Calculated properties

With r²SCAN, we obtain for the C14 CeOs2(0001) surface (space group P63/mmc, hexagonal) a surface energy of 2.1 J/m². With r²SCAN, we obtain for the monoclinic Ir4GeSb3(012) surface (space group P21/m, monoclinic) a surface energy of 1.0 J/m².